Calculated properties

Q: What does ωB97M(2)//PBE0-D3(BJ) give for the gas-phase reaction MoCl6 + NH3 → MoCl5(NH2) + HCl (remark: not checked against measurements)?
A: The reaction enthalpy at 298 K is -13.0 kJ mol⁻¹.

Task: estimate the r²SCAN with spin–orbit coupling + Boltzmann transport with a constant mean free path result for beta-MgPd$_{3}$ (r2SCAN lattice parameters and atomic positions) (remark: the same calculation in r2SCAN missed its lab check).
Answer: apparent carrier concentration from the magnitude of the mean Hall coefficient at 295 K 18.9 ×10²² cm⁻³ and Hall mobility per nanometre of carrier mean free path (T = 295 K) 0.390 cm²/Vs

Task: estimate the ωB97M-V/SMD//B3LYP-D4 result for the first intermediate in the aqueous cleavage of the Si-O bond of Si(C3H7)(OH)2-OSiH3 (a cluster model of a low-k film or a silane's monolayer) by HF with H3O⁺ (3 further explicit waters, etchant at 1 mol/L, its parts already together, associative path; at this point: adduct).
Answer: Si(central)–O(leaving) Wiberg index 0.71, intrinsic atomic orbital partial charge on the central silicon atom 1.83 e, IAO charge on the leaving O -1.01 e and Wiberg bond index (WBI) for the new Si-F bond 0.51

Q: What does ωB97M-V//ωB97X-D3(BJ) give for the H-loss channel forming CN⁻ in DEA to gaseous HNC (parent molecule: hydrogen isocyanide) (remark: not checked against measurements)?
A: The minimum energy thermochemically required for the reaction at 0 K is 0.94 eV.

Q: What does HSE06 ΔSCF on r²SCAN geometries give for an In atom (neighbours O at 2.01, 2.04, 2.06 and 2.12 Å; nearest metal Ga at 3.21 Å) in amorphous mixed oxide of indium, gallium and zinc in the atomic proportions 1:3:2 (defect-free, melt-quenched sample 1) (remark: not checked against measurements; a learned potential made the glass)?
A: The ΔBE(In 3d) relative to the In mean in the defect-free film is 0.07 eV.

Q: What does optB88-vdW//r²SCAN+rVV10 give for the reaction [C2H3O2]* + Hf(NMe2)4 → NMe2* + [C2H3O2]Hf(NMe2)3* (Hf(NMe2)4 = tetrakis(dimethylamido)hafnium) at a full inhibitor layer of acetic acid (bound by AcOH + OH* → C2H3O2* + H2O; 5.4 per nm²), less one molecule per cell, on amorphous Al$_{2}$O$_{3}$ surface with an OH density of 7.2 nm⁻² (A = 1.11 nm² per cell) (remark: not checked against measurements; one patch of a glass that a learned potential made; the reference layer relaxed to a lower form; the slab has a lower form)?
A: The transition-state level, with the zero of energy at the separated reactants is 0.45 eV and the E$_{TS}$ − E$_{IS}$, with the adsorbed state as initial state (IS) is 1.66 eV.

Task: estimate the HSE06-D3(BJ)//r²SCAN+rVV10 result for the reaction [CH3O3S]* + MoCl5 → Cl* + [CH3O3S]MoCl4 at a full inhibitor layer of methanesulfonic acid (bound by MeSO3H + OH* → CH3SO3* + H2O; 3.4 per nm²), less one molecule per cell, on amorphous SiO$_{2}$ surface with an OH density of 4.1 nm⁻² (A = 1.45 nm² per cell) (remark: not checked against measurements; a higher saddle may lie on the way; from a constrained structure, not a true saddle; one patch of a glass that a learned potential made; the slab has a lower form).
Answer: transition-state level, with the zero of energy at the separated reactants 0.45 eV and E$_{TS}$ − E$_{IS}$, with the adsorbed state as initial state (IS) 1.46 eV

Q: What does LDA on r²SCAN+rVV10 geometries give for wurtzite AlN with Mg replacing Al at the 180° domain wall on (21$\bar{3}$0) (IDB* with kinks every 2½ cells, wall stepping by motion of these kinks, +4% biaxial strain perpendicular to the polar axis, charge state -1, one defect per 83 Å² of wall area) (remark: not checked against measurements; uncorrected for its images' field, which can attract the wall)?
A: The domain-wall step barrier through the defect, easier direction is 0.479 eV, the domain-wall step barrier through the defect, harder direction is 0.483 eV, the overall barrier to wall passage through the defect, lower-barrier direction is 0.728 eV and the overall activation energy for the domain wall to cross the defect, harder direction is 0.779 eV.

Q: What does r²SCAN+rVV10 give for an isolated Ca atom on unsupported graphene with a divacancy whose rim has 4 C sites occupied by O (remark: not checked against measurements)?
A: The penetration barrier through the sheet from the landing site is 1.76 eV.

Task: estimate the LAK + Boltzmann transport with a constant relaxation time result for LaPd2In in P63/mmc (r2SCAN structure) (remark: the same calculation in r2SCAN missed its lab check on Hall coefficients for a constant mean free path).
Answer: ordinary low-field Hall coefficient R$_{H}$ for B ∥ a at 295 K (negative for electrons) -1.91 ×10⁻¹⁰ m³/C, low-field ordinary Hall coefficient R$_{H}$ at 295 K for B ∥ c -1.59 ×10⁻¹⁰ m³/C and ordinary Hall effect (OHE) coefficient averaged over orientations at 295 K (weak field, negative for electrons) -1.80 ×10⁻¹⁰ m³/C

Q: What does LAK + Boltzmann transport with a constant relaxation time give for Lu2Ir3Si5 in Ibam (r2SCAN structure, axes c < a < b) (remark: the same calculation in r2SCAN missed its lab check on Hall coefficients for a constant mean free path)?
A: The ordinary low-field Hall coefficient R$_{H}$ for B ∥ a at 295 K (negative for electrons) is 8.96 ×10⁻¹⁰ m³/C, the normal Hall coefficient at 295 K (low field along b, negative for n-type conduction) is -1.97 ×10⁻¹⁰ m³/C, the low-field ordinary Hall coefficient R$_{H}$ at 295 K for B ∥ c is 5.63 ×10⁻¹⁰ m³/C and the ordinary Hall effect (OHE) coefficient averaged over orientations at 295 K (weak field, negative for electrons) is 4.21 ×10⁻¹⁰ m³/C.

Task: estimate the r²SCAN+rVV10 result for wurtzite AlN with Si replacing Al at the 180° domain wall on (21$\bar{3}$0) (IDB* with kinks every 2½ cells, wall stepping by motion of these kinks, +4% biaxial strain perpendicular to the polar axis, charge state +1, one defect per 83 Å² of wall area) (remark: not checked against measurements; uncorrected for its images' field, which can attract the wall).
Answer: trapping energy of the defect at the domain wall, positive if attractive 0.070 eV and magnitude of ΔE between the domains on either side of the wall 0.000 eV

Task: estimate the r²SCAN-D4/SMD//B3LYP-D4 result for the wet-etch reaction in which aqueous HF$_{2}$⁻ breaks the Si-Si bond of silicon modeled as a SiHF$_{2}$-SiH$_{3}$ cluster (3 additional explicit H₂O, etchant at 1 mol L⁻¹, alternative pathway (associative) rather than the lowest found) (remark: this method missed its lab check).
Answer: maximum Gibbs energy rise from the reactants or any minimum to a later transition state at 25 °C 53.6 kJ mol⁻¹

Task: estimate the r2SCAN result for hexagonal Hf-Ni-Sn compound Hf$_{5}$NiSn$_{3}$ in P6$_{3}$/mcm (r2SCAN lattice parameters and atomic positions).
Answer: areal ballistic conductance for transport normal to the (0001) plane 0.636 ×10¹⁵ S/m², areal ballistic conductance for transport normal to the (10$\bar{1}$0) plane 0.325 ×10¹⁵ S/m², areal ballistic conductance for transport normal to the (11$\bar{2}$0) plane 0.327 ×10¹⁵ S/m² and areal ballistic conductance for transport normal to the (10$\bar{1}$1) plane 0.536 ×10¹⁵ S/m²

Q: What does HSE06 ΔSCF give for an added F atom (bonded to 1 Si at 1.58 Å; 5.4 Å into the amorphous SiO2 from the interface) at an O dangling bond (backed by one Si) with F in place of the O (charge 0; 5.4 Å into the amorphous SiO2 from the interface) in a stack of Si(001)–SiO$_{2}$ interface model 3 (remark: atoms' shifts narrowly missed their lab check; one small model of the interface)?
A: The binding energy of the fluorine 1s core level with respect to the top of the silicon valence band, calibrated on one measured line is 686.37 eV.

Q: What does r2SCAN give for the Σ19 (32-50)[0001] symmetric tilt grain boundary in hcp Zr (remark: not checked against measurements; r2SCAN puts another bulk phase lower; a lower structure may exist; may depend on the cell's size)?
A: The separation energy per unit area with respect to the crystal's relaxed free surfaces is 3.08 J m⁻².

Task: estimate the r2SCAN result for an In atom (bonded to 6 O; 3.62 Å from the defect) at an O vacancy holding one H (charge +1; as H on metal; the missing O was bonded to 4 In; nearest metals In at 2.1 Å, In at 2.2 Å, In at 2.6 Å, In at 3.0 Å and In at 3.5 Å) in amorphous In-Zn oxide (In:Zn = 2:1) (remark: not checked against measurements; a learned potential made the glass; without the cell's charged background, about 0.2 eV higher per unit of positive charge; with the core hole its sign may differ).
Answer: ΔE$_{B}$(In 1s, initial state) with respect to the pristine-film In average 0.14 eV and initial-state In 1s core-level binding energy shift relative to the same atom in the defect-free structure 0.10 eV

Q: What does r2SCAN give for an O atom (neighbours Ga at 1.84 Å (which has 4 O), Ga at 1.92 Å (4 O), Zn at 2.03 Å (4 O); 2.14 Å from the defect) at an O vacancy (charge 0; the missing O was bonded to 1 In, 2 Ga and 1 Zn; nearest metals Ga at 1.6 Å, In at 1.7 Å, Ga at 2.1 Å, Zn at 2.5 Å and Zn at 3.6 Å) in amorphous mixed oxide of indium, gallium and zinc in the atomic proportions 1:2:1 (remark: not checked against measurements; a learned potential made the glass; with the core hole its sign may differ)?
A: The ΔE$_{B}$(O 1s, initial state) with respect to the pristine-film O average is -0.09 eV and the initial-state O 1s core-level binding energy shift relative to the same atom in the defect-free structure is 0.85 eV.

Q: What does r2SCAN give for an O atom (bonded to 1 Ga and 2 Zn; 3.50 Å from the defect) at interstitial H (charge -1; as a hydroxyl; nearest metals Zn at 2.4 Å, Zn at 2.5 Å, Ga at 2.8 Å, Ga at 2.9 Å and Zn at 2.9 Å) in amorphous mixed oxide of indium, gallium and zinc in the atomic proportions 1:3:6 (remark: such values missed their lab check; a learned potential made the glass; it may ionize in a larger cell; metals trap two of the electrons, and in HSE06 such forms are almost never as stable as charge +1)?
A: The ¹⁷O NMR quadrupolar coupling parameter C_Q is 4.96 MHz and the η (EFG) is 0.41.

Task: estimate the r²SCAN+rVV10 result for a surface Mo atom (bonded to 10 Mo, and to 2 C and Ru of the adsorbate; 0.1 Å above the adsorbate-free surface's top heavy atom; one of 2 alike) beside intact adsorbed (2,4-dimethylpentadienyl)(ethylcyclopentadienyl)ruthenium on adsorbate-free Mo(110) (0.89 nm⁻² coverage) (remark: partly dissociated, with a bond stretched by over 18%).
Answer: Mo-Mo bond length (min) 2.67 angstrom, largest bond length d(Mo–Mo) 3.26 angstrom, minimum Mo–C bond distance to the adsorbed species 2.23 angstrom, maximum bond length r$_{max}$(Mo–C_ads) 2.27 angstrom and distance from surface Mo to the bonded Ru atom of the adsorbate 2.68 angstrom

Task: estimate the ωB97M-V//ωB97X-D3(BJ) result for gaseous PtMe⁺ (singlet, cation of: methylplatinum) (remark: spin-contaminated; lacks the spin-orbit correction).
Answer: S–T gap E$_{triplet}$ − E$_{singlet}$ (without ZPVE) 0.27 eV

Task: estimate the ωB97M-V//ωB97X-D3(BJ) result for gaseous CHCN (remark: not checked against measurements).
Answer: electron affinity (adiabatic) 1.96 eV

Q: What does rev-vdW-DF2//r²SCAN+rVV10 give for tetrakis(tert-butoxo)hafnium adsorbed on a full inhibitor layer of butanal (bound by butanal → C4H8O*; 0.9 per nm²) on amorphous Si$_{3}$N$_{4}$ surface with 4.3 NH$_{2}$ nm⁻² and 4.3 NH nm⁻² (A = 1.16 nm² per cell) (remark: not checked against measurements; crowded by its periodic images; one patch of a glass that a learned potential made; the slab has a lower form)?
A: The adsorption energy of the intact molecule, negative when bound is -1.23 eV.

Task: estimate the PBE0-D3(BJ)//ωB97X-D3(BJ) result for the gas-phase dissociative electron attachment e⁻ + SiH2(py) → SiH(py)⁻ + H (py: pyridine) (remark: not checked against measurements).
Answer: minimum energy thermochemically required for the reaction at 0 K 2.06 eV